PET-OMat-S+D3(BJ) (machine-learned potential) run on ScAs3Se4Te2 (Cm) finished: arithmetic mean of the Voigt and Reuss shear moduli = 20.47 GPa, Young's modulus (Voigt–Reuss–Hill average) = 51.13 GPa, Poisson's ratio (Hill) = 0.249
EAM (force field) run on Fe5Pt4Pd (Pmmm) finished: arithmetic mean of the Voigt and Reuss shear moduli = 58.03 GPa, Young's modulus (Voigt–Reuss–Hill average) = 158.9 GPa, Poisson's ratio (Hill) = 0.369, polycrystalline longitudinal elastic wave velocity vl = 4.316 km/s, transverse elastic wave velocity in the polycrystal = 1.967 km/s, elastic Debye temperature θD = 281.4 K
SevenNet-l3i5 (machine-learned potential) run on Sc5FePd4 (P4/mmm) finished: arithmetic mean of the Voigt and Reuss shear moduli = 17.05 GPa, Young's modulus (Voigt–Reuss–Hill average) = 48.74 GPa, elastic stiffness coefficient c11 = 141.1 GPa, elastic stiffness coefficient c12 = 97.61 GPa, elastic stiffness coefficient c13 = 103.3 GPa, elastic stiffness coefficient c33 = 152.4 GPa
MACE-MPA-0 (machine-learned potential) run on Nb2Co3Ag2 (R3m) finished: arithmetic mean of the Voigt and Reuss shear moduli = 27.43 GPa, Young's modulus (Voigt–Reuss–Hill average) = 77.14 GPa, elastic stiffness coefficient c11 = 208.0 GPa, elastic stiffness coefficient c12 = 135.4 GPa, elastic stiffness coefficient c13 = 86.49 GPa, elastic stiffness coefficient c33 = 204.6 GPa
MACE-MPA-0 (machine-learned potential) run on CoPd2Ni3GeSi5 (Pmm2) finished: arithmetic mean of the Voigt and Reuss shear moduli = 49.06 GPa, Young's modulus (Voigt–Reuss–Hill average) = 132.9 GPa, Poisson's ratio (Hill) = 0.354
MACE-MPA-0 (machine-learned potential) run on Sc2In3YP6 (P3m1) finished: arithmetic mean of the Voigt and Reuss shear moduli = 34.84 GPa, Young's modulus (Voigt–Reuss–Hill average) = 92.03 GPa, elastic stiffness coefficient c11 = 141.1 GPa, elastic stiffness coefficient c12 = 56.34 GPa, elastic stiffness coefficient c13 = 59.97 GPa, elastic stiffness coefficient c33 = 135.5 GPa
DFT-r2SCAN run on Rb2SiH6 (Fm-3m), same cell size and shape as Cs2SiH6 finished: arithmetic mean of the Voigt and Reuss shear moduli = 7.67 GPa, Young's modulus (Voigt–Reuss–Hill average) = 17.81 GPa, elastic stiffness coefficient c11 = 20.27 GPa, elastic stiffness coefficient c12 = 2.97 GPa, elastic stiffness coefficient c44 = 7.09 GPa
SevenNet-l3i5 (machine-learned potential) run on Zr4C2SO (R-3m) finished: arithmetic mean of the Voigt and Reuss shear moduli = 74.80 GPa, Young's modulus (Voigt–Reuss–Hill average) = 199.1 GPa, elastic stiffness coefficient c11 = 310.6 GPa, elastic stiffness coefficient c12 = 147.8 GPa, elastic stiffness coefficient c13 = 144.2 GPa, elastic stiffness coefficient c33 = 275.1 GPa
PET-OMat-S (machine-learned potential) run on Y2Mn3NiSi4 (P-4m2) finished: arithmetic mean of the Voigt and Reuss shear moduli = 78.39 GPa, Young's modulus (Voigt–Reuss–Hill average) = 196.9 GPa, elastic stiffness coefficient c11 = 212.1 GPa, elastic stiffness coefficient c12 = 100.4 GPa, elastic stiffness coefficient c13 = 93.57 GPa, elastic stiffness coefficient c33 = 210.7 GPa
SevenNet-0 (machine-learned potential) run on CdZn7S5Se3 (P3m1) finished: arithmetic mean of the Voigt and Reuss shear moduli = 24.56 GPa, Young's modulus (Voigt–Reuss–Hill average) = 65.20 GPa, elastic stiffness coefficient c11 = 97.08 GPa, elastic stiffness coefficient c12 = 49.42 GPa, elastic stiffness coefficient c13 = 40.57 GPa, elastic stiffness coefficient c33 = 111.3 GPa
SevenNet-0 (machine-learned potential) run on BaGeO3 (R-3m), same cell size and shape as BaSiO3 finished: arithmetic mean of the Voigt and Reuss shear moduli = 75.49 GPa, Young's modulus (Voigt–Reuss–Hill average) = 198.4 GPa, elastic stiffness coefficient c11 = 269.1 GPa, elastic stiffness coefficient c12 = 125.2 GPa, elastic stiffness coefficient c13 = 115.2 GPa, elastic stiffness coefficient c33 = 362.8 GPa
EAM (force field) run on TiTaPt2AlCu3 (Pmm2) (remark: doubtful: it relaxed to a cell whose proportions differ from the given one's by over 8%) finished: arithmetic mean of the Voigt and Reuss shear moduli = 41.09 GPa, Young's modulus (Voigt–Reuss–Hill average) = 113.1 GPa, Poisson's ratio (Hill) = 0.376, polycrystalline longitudinal elastic wave velocity vl = 4.112 km/s, transverse elastic wave velocity in the polycrystal = 1.831 km/s, elastic Debye temperature θD = 254.2 K
PET-MAD-S 1.6 (machine-learned potential) run on MgZnSeTe (R3m) finished: arithmetic mean of the Voigt and Reuss shear moduli = 19.67 GPa, Young's modulus (Voigt–Reuss–Hill average) = 51.23 GPa, elastic stiffness coefficient c11 = 70.22 GPa, elastic stiffness coefficient c12 = 27.29 GPa, elastic stiffness coefficient c13 = 26.74 GPa, elastic stiffness coefficient c33 = 87.53 GPa
MACE-MPA-0 (machine-learned potential) run on Mn2Pd3Ni5 (P4/mmm) finished: arithmetic mean of the Voigt and Reuss shear moduli = 44.26 GPa, Young's modulus (Voigt–Reuss–Hill average) = 120.7 GPa, elastic stiffness coefficient c11 = 222.0 GPa, elastic stiffness coefficient c12 = 71.36 GPa, elastic stiffness coefficient c13 = 154.0 GPa, elastic stiffness coefficient c33 = 173.9 GPa
rev-vdW-DF2 run on BiN2F5 (Immm) finished: arithmetic mean of the Voigt and Reuss shear moduli = 7.38 GPa, Young's modulus (Voigt–Reuss–Hill average) = 18.93 GPa, Poisson's ratio (Hill) = 0.283
PET-OMAD-S+D3(BJ) (machine-learned potential) run on LiLuTe2 (R-3m) finished: arithmetic mean of the Voigt and Reuss shear moduli = 24.82 GPa, Young's modulus (Voigt–Reuss–Hill average) = 62.48 GPa, elastic stiffness coefficient c11 = 68.99 GPa, elastic stiffness coefficient c12 = 21.19 GPa, elastic stiffness coefficient c13 = 32.55 GPa, elastic stiffness coefficient c33 = 82.93 GPa